Calculated properties

Crystal	Space group	System	Theory	Result
CsTbS2	R-3m	(0001) surface, ending in half a plane of Cs over S	r2SCAN+rVV10	surface energy per unit area 0.56 J/m^2
NaP (sodium monophosphide)	P2$_1$2$_1$2$_1$, #19	Ge$_\text{P}$, Wyckoff site 4a, x = 0.15, y = 0.18, z = 0.12	r2SCAN with HSE06 band edges	(0/+) CTL above the VBM 0.09 eV; donor ionization energy (0/+) 1.46 eV; acceptor ionization energy (−/0) 0.65 eV; (−/0) CTL below the CBM 0.90 eV
wurtzite AlN	P63mc	Ge on Al's site next to Si on Al's site	DFT-HSE06	E$_{bind}$ (Fermi level at the valence band maximum, positive means attraction) -0.58 eV; E$_{bind}$ (Fermi level in the middle of the gap, positive means attraction) -0.58 eV; E$_{bind}$ (Fermi level at the conduction band minimum, positive means attraction) 1.13 eV; E$_{bind}$ (neutral defects, positive means attraction) 2.10 eV
(110) Ca$_6$NbO$_8$ surface	Fm-3m, #225	terminated by half a plane of Ca over 2 O	DFT-r2SCAN	mean in-plane tensile surface stress 0.1 N/m